crystal & system & theory & remark & result \\
\hline
Si (001) (2×1 phase, H-capped elsewhere) & band of the umbrella of SiH3 bonded to Ge (one mode per cell) at the reacting site after the step SiH3Cl(g) → SiH3* + Cl* (at neighbouring atoms of two dimers in one row (bare Ge and bare Ge)), simulation cell of 2.4 nm² & r²SCAN+rVV10 & the product may have lower forms & harm. freq. 853 cm-1; harmonic wavenumber after deuteration (H → D) 631 cm-1 \\
low-cristobalite SiO2(101) (single-silanol coverage: 4.9 nm⁻²) & band of the Si-O stretch of OH bonded to Si (mixed with the motion of the slab's own bonds; the higher in wavenumber of 2 such; one mode per cell) at the reacting site after the step O-H* + Hf(MeCp)2Me(OMe) → O-Hf(MeCp)2(OMe)* + CH4, simulation cell of 1.6 nm² & GGA-PBEsol & such values missed their lab check in r2SCAN+rVV10; the product may have lower forms & harm. freq. 1005 cm-1 \\